Calculated properties

* bare W(110), reaction HfCp(OMe)3 → C8H13HfO3* + H* (by C-H scission; HfCp(OMe)3 = (cyclopentadienyl)trimethoxohafnium) at a full inhibitor layer of butanethiol (bound by BuSH → C4H9* + S* + ½ H2; 2.7 per nm²), 1.48 nm² cell, gas at 10 Pa: transition-state theory on rev-vdW-DF2//r²SCAN+rVV10 (remark: not checked against measurements; assumes that the H is carried off; with estimated vibrations) log10 of the net rate per site in s⁻¹, ignoring competing reactions (150 °C) -10.4, log10 of the net rate per site in s⁻¹, ignoring competing reactions (250 °C) -9.8, log10 of the net rate per site in s⁻¹, ignoring competing reactions (350 °C) -9.4
* amorphous HfO2 with 6.7 OH/nm², reaction O-H* + Hf(NMe2)4 → O-Hf(NMe2)3* + HNMe2 (Hf(NMe2)4 = tetrakis(dimethylamido)hafnium) at a full inhibitor layer of hexafluoroacetylacetone (enol) (bound by Hhfac + OH* → C5HO2F6* + H2O; 2.5 per nm²), A = 1.19 nm², P = 10 Pa: transition-state theory on optB88-vdW//r²SCAN+rVV10 (remark: not checked against measurements; a surface atom is drawn up, over an unknown barrier; an unconfirmed saddle; one patch of a glass that a learned potential made; with estimated vibrations) log10 of the net rate per site in s⁻¹, ignoring competing reactions (150 °C) -21.2, log10 of the net rate per site in s⁻¹, ignoring competing reactions (250 °C) -18.2, log10 of the net rate per site in s⁻¹, ignoring competing reactions (350 °C) -16.1
* amorphous MoO3 with an OH density of 4.1 nm⁻², as a model of native Mo oxide, reaction O-H* + MoOF4 → O-MoOF3* + HF, A = 1.46 nm², P = 10 Pa: transition-state theory on rev-vdW-DF2//r²SCAN+rVV10 (remark: this method missed its lab check on sticking probabilities; a lower path may exist; from a constrained structure, not a true saddle; one patch of a glass that a learned potential made; other bonds change too; the product isn't quite the equation's; with estimated vibrations) log10 of the net rate per site in s⁻¹, ignoring competing reactions (150 °C) 0.4, log10 of the net rate per site in s⁻¹, ignoring competing reactions (250 °C) 0.8, log10 of the net rate per site in s⁻¹, ignoring competing reactions (350 °C) 0.9, log10 of the net rate per site in s⁻¹, ignoring competing reactions (450 °C) 1.0
* amorphous Si3N4 with 4.3 NH2 and 4.3 NH per nm², carrying the product of N-H* + Mo(NMe2)4 → N-Mo(NMe2)3* + HNMe2, reaction Mo(NMe2)3* + H2 → MoH(NMe2)2* + HNMe2, A = 1.16 nm², P = 10 Pa: transition-state theory on ωB97M-V//r²SCAN+rVV10 (remark: not checked against measurements; a structure isn't fully relaxed; its edge-sharing tetrahedra may be unusually reactive; one patch of a glass that a learned potential made; the reference surface relaxed to a lower form; the slab has a lower form) log10 of the net rate per site in s⁻¹, ignoring competing reactions (150 °C) -9.5, log10 of the net rate per site in s⁻¹, ignoring competing reactions (250 °C) -7.2, log10 of the net rate per site in s⁻¹, ignoring competing reactions (350 °C) -5.7, log10 of the net rate per site in s⁻¹, ignoring competing reactions (450 °C) -4.6
* amorphous SiO2 with 4.1 OH/nm², reaction O-H* + Mo(cht)(CO)3 → O-Mo(CO)3(cht·H)* (Mo(cht)(CO)3 = tricarbonyl(cycloheptatriene)molybdenum) at a full inhibitor layer of acetic acid (bound by AcOH + OH* → C2H3O2* + H2O; 3.4 per nm²), A = 1.45 nm², P = 10 Pa: transition-state theory on rev-vdW-DF2//r²SCAN+rVV10 (remark: not checked against measurements; one patch of a glass that a learned potential made; the product can fall back, so it assumes a further step that takes 1 s; the slab has a lower form; with estimated vibrations) log10 of the net rate per site in s⁻¹, ignoring competing reactions (150 °C) -27.2, log10 of the net rate per site in s⁻¹, ignoring competing reactions (250 °C) -24.7, log10 of the net rate per site in s⁻¹, ignoring competing reactions (350 °C) -23.0
* bare Mo(110), reaction SiH2(NEt2)2 → C8H21N2Si* + H* (by C-H scission; SiH2(NEt2)2 = bis(diethylamino)silane) at a full inhibitor layer of butanethiol (bound by BuSH → C4H9S* + ½ H2; 5.9 per nm²), 1.54 nm² cell, gas at 10 Pa: transition-state theory on optB88-vdW//r²SCAN+rVV10 (remark: not checked against measurements; from a constrained structure, not a true saddle; the final products' energy is unknown; with estimated vibrations) log10 of the net rate per site in s⁻¹, ignoring competing reactions (150 °C) -56.0, log10 of the net rate per site in s⁻¹, ignoring competing reactions (250 °C) -45.9, log10 of the net rate per site in s⁻¹, ignoring competing reactions (350 °C) -39.1
* amorphous Si2N2O surface model with NH2, OH and NH groups at respective areal densities of 1.7, 3.4 and 3.4 nm⁻², reaction AsH3 → AsH2* + H* (with the H going to the surface's N or O, opening one of the surface's Si-N bonds), A = 1.18 nm², P = 10 Pa: transition-state theory on ωB97M-V//r²SCAN+rVV10 (remark: r2SCAN+rVV10 missed its lab check on sticking probabilities; its edge-sharing tetrahedra may be unusually reactive; one patch of a glass that a learned potential made; the product can fall back, so it assumes a further step that takes 1 s; the slab has a lower form) log10 of the net rate per site in s⁻¹, ignoring competing reactions (150 °C) -19.1, log10 of the net rate per site in s⁻¹, ignoring competing reactions (250 °C) -15.3, log10 of the net rate per site in s⁻¹, ignoring competing reactions (350 °C) -12.8, log10 of the net rate per site in s⁻¹, ignoring competing reactions (450 °C) -11.9
* bare Cu(111), reaction RuO4 → RuO3* + O* at a full inhibitor layer of 2,2,6,6-tetramethyl-3,5-heptanedione (enol) (bound by Hthd → C11H19O2* + ½ H2; 1.3 per nm²), 1.48 nm² cell, gas at 10 Pa: transition-state theory on optB88-vdW//r²SCAN+rVV10 (remark: not checked against measurements; from a constrained structure, not a true saddle; the inhibitors move aside, over an unknown barrier; the product can fall back, so it assumes a further step that takes 1 s; with estimated vibrations) log10 of the net rate per site in s⁻¹, ignoring competing reactions (150 °C) -7.0, log10 of the net rate per site in s⁻¹, ignoring competing reactions (250 °C) -5.5, log10 of the net rate per site in s⁻¹, ignoring competing reactions (350 °C) -4.5
* amorphous TiO2 with 4.1 OH/nm², reaction Ru(dmbd)(CO)3 → Ru(dmbd)(CO)2* + CO (Ru(dmbd)(CO)3 = tricarbonyl(2,3-dimethylbutadiene)ruthenium), A = 1.46 nm², P = 10 Pa: transition-state theory on HSE06-D3(BJ)//r²SCAN+rVV10 (remark: r2SCAN+rVV10 missed its lab check on sticking probabilities; one patch of a glass that a learned potential made; with estimated vibrations) log10 of the net rate per site in s⁻¹, ignoring competing reactions (150 °C) -9.8, log10 of the net rate per site in s⁻¹, ignoring competing reactions (250 °C) -8.2, log10 of the net rate per site in s⁻¹, ignoring competing reactions (350 °C) -7.0, log10 of the net rate per site in s⁻¹, ignoring competing reactions (450 °C) -6.2
* hydroxylated monoclinic ZrO2(-111), with 4.5 bridging OH per nm², reaction O-H* + Mo(NtBu)2(NMe2)2 → O-Mo(NtBu)2(NMe2)* + HNMe2 (Mo(NtBu)2(NMe2)2 = bis(tert-butylimido)bis(dimethylamido)molybdenum), 1.33 nm² cell, gas at 10 Pa: transition-state theory on HSE06-D3(BJ)//r²SCAN+rVV10 (remark: r2SCAN+rVV10 missed its lab check on sticking probabilities; a lower path may exist; includes a rearrangement of the surface) log10 of the net rate per site in s⁻¹, ignoring competing reactions (150 °C) 3.3, log10 of the net rate per site in s⁻¹, ignoring competing reactions (250 °C) 4.1, log10 of the net rate per site in s⁻¹, ignoring competing reactions (350 °C) 4.0, log10 of the net rate per site in s⁻¹, ignoring competing reactions (450 °C) 3.1
* bare Ru(0001) surface, reaction RuO4 → RuO3* + O* at a full inhibitor layer of trimethoxy(propyl)silane (bound by Si(nPr)(OMe)3 → SiC6H15O3* + ½ H2; 1.9 per nm²), less one molecule per cell,, A = 1.57 nm², P = 10 Pa: transition-state theory on rev-vdW-DF2//r²SCAN+rVV10 (remark: not checked against measurements; an unconfirmed saddle; its electronic state is in doubt; with estimated vibrations) log10 of the net rate per site in s⁻¹, ignoring competing reactions (150 °C) 4.3, log10 of the net rate per site in s⁻¹, ignoring competing reactions (250 °C) 4.3, log10 of the net rate per site in s⁻¹, ignoring competing reactions (350 °C) 4.2
* clean (100) surface of TiN, reaction [C4H7O]* + MoCl5 → Cl* + [C4H7O]MoCl4* at a full inhibitor layer of butanal (bound by butanal → C4H7O* + ½ H2; 5.6 per nm²), less one molecule per cell,, A = 1.78 nm², P = 10 Pa: transition-state theory on rev-vdW-DF2//r²SCAN+rVV10 (remark: not checked against measurements; an upper limit; in the adsorbed product the ligand only bridges to the surface; its electronic state is in doubt; other bonds change too; the adsorbed precursor is ionized, so this holds only at about one per cell; with estimated vibrations) log10 of the net rate per site in s⁻¹, ignoring competing reactions (250 °C) 4.1, log10 of the net rate per site in s⁻¹, ignoring competing reactions (400 °C) 4.0, log10 of the net rate per site in s⁻¹, ignoring competing reactions (550 °C) 1.0
* a-WO3 surface (4.1 OH nm⁻²) representing the native oxide of tungsten, reaction O-H* + Hf(NMe2)4 → O-Hf(NMe2)3* + HNMe2 (Hf(NMe2)4 = tetrakis(dimethylamido)hafnium) at a full inhibitor layer of trimethoxy(propyl)silane (bound by Si(nPr)(OMe)3 + H* → SiC5H13O2* + CH4O; 2.0 per nm²), less one molecule per cell,, A = 1.46 nm², P = 10 Pa: transition-state theory on rev-vdW-DF2//r²SCAN+rVV10 (remark: not checked against measurements; from a constrained structure, not a true saddle; one patch of a glass that a learned potential made; with estimated vibrations) log10 of the net rate per site in s⁻¹, ignoring competing reactions (150 °C) -1.3, log10 of the net rate per site in s⁻¹, ignoring competing reactions (250 °C) -2.1, log10 of the net rate per site in s⁻¹, ignoring competing reactions (350 °C) -2.6
* bare Pt(111) surface, reaction MoCl5 → MoCl4* + Cl* at a full inhibitor layer of 3-hexyne (bound by hexyne → C6H9* + ½ H2; 3.0 per nm²), A = 1.67 nm², P = 10 Pa: transition-state theory on rev-vdW-DF2//r²SCAN+rVV10 (remark: not checked against measurements; a surface atom is drawn up, over an unknown barrier; an unconfirmed saddle; each molecule is taken to wait as the bound ion; the adsorbed precursor is ionized, so this holds only at about one per cell; the product can fall back, so it assumes a further step that takes 1 s; with estimated vibrations) log10 of the net rate per site in s⁻¹, ignoring competing reactions (250 °C) -20.4, log10 of the net rate per site in s⁻¹, ignoring competing reactions (400 °C) -18.8, log10 of the net rate per site in s⁻¹, ignoring competing reactions (550 °C) -17.9
* 2×1 reconstruction of Si(100) with one OH and one H coadsorbed on each dimer and OH at the same end of every dimer in a row, reaction Si-H* + MoO2Cl2 → Si-(MoO2Cl2·H)*, A = 1.18 nm², P = 10 Pa: transition-state theory on r²SCAN+rVV10 (remark: this method missed its lab check on sticking probabilities; the product can fall back, so it assumes a further step that takes 1 s; with estimated vibrations) log10 of the net rate per site in s⁻¹, ignoring competing reactions (150 °C) -3.6, log10 of the net rate per site in s⁻¹, ignoring competing reactions (250 °C) -5.6, log10 of the net rate per site in s⁻¹, ignoring competing reactions (350 °C) -7.0, log10 of the net rate per site in s⁻¹, ignoring competing reactions (450 °C) -8.0
* bare amorphous Al2O3, reaction MoCl5 → MoCl4* + Cl* at a full inhibitor layer of (dimethylamino)trimethylsilane (bound by SiMe3(NMe2) → SiC4H12N* + CH3*; 0.9 per nm²), 1.11 nm² cell, gas at 10 Pa: transition-state theory on rev-vdW-DF2//r²SCAN+rVV10 (remark: not checked against measurements; an unconfirmed saddle; one patch of a glass that a learned potential made; the product can fall back, so it assumes a further step that takes 1 s; with estimated vibrations) log10 of the net rate per site in s⁻¹, ignoring competing reactions (250 °C) -2.5, log10 of the net rate per site in s⁻¹, ignoring competing reactions (400 °C) -5.1, log10 of the net rate per site in s⁻¹, ignoring competing reactions (550 °C) -6.8
* bare Rh(111) surface, reaction aniline → NHPh* + H* (by N-H scission), A = 0.99 nm², P = 10 Pa: transition-state theory on rev-vdW-DF2//r²SCAN+rVV10 (remark: this method missed its lab check on sticking probabilities; assumes that the H is carried off; its electronic state is in doubt; r2SCAN+rVV10's magnetism here may be an artefact) log10 of the net rate per site in s⁻¹, ignoring competing reactions (150 °C) 3.1, log10 of the net rate per site in s⁻¹, ignoring competing reactions (250 °C) 4.3, log10 of the net rate per site in s⁻¹, ignoring competing reactions (350 °C) 4.3, log10 of the net rate per site in s⁻¹, ignoring competing reactions (450 °C) 4.3
* (0001)-oriented 4H-SiC whose topmost Si atoms each carry one chemisorbed H, reaction Si-H* + SiMe3(NMe2) → Si-NMe2* + SiHMe3 (SiMe3(NMe2) = (dimethylamino)trimethylsilane), A = 0.98 nm², P = 10 Pa: transition-state theory on ωB97M-V//r²SCAN+rVV10 (remark: r2SCAN+rVV10 missed its lab check on sticking probabilities; on the hexagonally stacked one of this polytype's two terraces; with estimated vibrations) log10 of the net rate per site in s⁻¹, ignoring competing reactions (150 °C) -38.2, log10 of the net rate per site in s⁻¹, ignoring competing reactions (250 °C) -31.4, log10 of the net rate per site in s⁻¹, ignoring competing reactions (350 °C) -26.7, log10 of the net rate per site in s⁻¹, ignoring competing reactions (450 °C) -23.4
* amorphous Ta2O5 with 4.7 OH/nm², reaction C4H9S* + H2O → BuSH + OH* at a full inhibitor layer of butanethiol (bound by BuSH + OH* → C4H9S* + H2O; 3.1 per nm²), A = 1.27 nm², P = 10 Pa: transition-state theory on HSE06-D3(BJ)//r²SCAN+rVV10 (remark: r2SCAN+rVV10 missed its lab check on layers' densities and losses; one patch of a glass that a learned potential made; the slab has a lower form) log10 of the net rate per site in s⁻¹, ignoring competing reactions (150 °C) 2.6, log10 of the net rate per site in s⁻¹, ignoring competing reactions (250 °C) 2.3, log10 of the net rate per site in s⁻¹, ignoring competing reactions (350 °C) 2.0, log10 of the net rate per site in s⁻¹, ignoring competing reactions (450 °C) 1.9
* clean C54-TiSi2(001), reaction HfCl4 → HfCl3* + Cl* at a full inhibitor layer of (dimethylamino)trimethylsilane (bound by SiMe3(NMe2) → SiC3H9* + C2H6N*; 1.3 per nm²), A = 1.57 nm², P = 10 Pa: transition-state theory on r²SCAN+rVV10 (remark: not checked against measurements; from a constrained structure, not a true saddle; the inhibitors move aside, over an unknown barrier; the slab has a lower form; the top may be a constrained point on the way into the layer; with estimated vibrations) log10 of the net rate per site in s⁻¹, ignoring competing reactions (150 °C) 3.4, log10 of the net rate per site in s⁻¹, ignoring competing reactions (250 °C) 2.7, log10 of the net rate per site in s⁻¹, ignoring competing reactions (350 °C) 2.2
* model native oxide of Cu: Cu2O(100), bridging OH coverage 5.6 per nm², reaction Ru(tmm)(CO)3 → C7H5O3Ru* + H* (by C-H scission; Ru(tmm)(CO)3 = tricarbonyl(trimethylenemethane)ruthenium), A = 1.43 nm², P = 10 Pa: transition-state theory on r²SCAN+rVV10 (remark: this method missed its lab check on sticking probabilities; a by-product's leaving isn't counted; a lower path may exist; the product can fall back, so it assumes a further step that takes 1 s; with estimated vibrations) log10 of the net rate per site in s⁻¹, ignoring competing reactions (150 °C) -10.7, log10 of the net rate per site in s⁻¹, ignoring competing reactions (250 °C) -11.0, log10 of the net rate per site in s⁻¹, ignoring competing reactions (350 °C) -11.4, log10 of the net rate per site in s⁻¹, ignoring competing reactions (450 °C) -11.7